Simulation summary

Crystal, Space group, Method, Remark, Highest Γ-point phonon frequency [cm⁻¹]
Sn4S3Te, C2/m, PET-OMAD-S (machine-learned potential), without LO-TO splitting, 194